Computed values

Li₂BeC₂N₄ in Ccce | hybrid DFT (HSE06) | formation energy -0.62 eV atom⁻¹
CuTlO in Cmcm | hybrid DFT (HSE06) | theoretical direct gap Eg^dir 1.25 eV
CdOHF in P2₁2₁2₁ | DFT (r2SCAN) | magnetic moment per atom 0.00 μ_B/atom
TiSiAs in P4/nmm | rev-vdW-DF2 | formation energy -0.65 eV atom⁻¹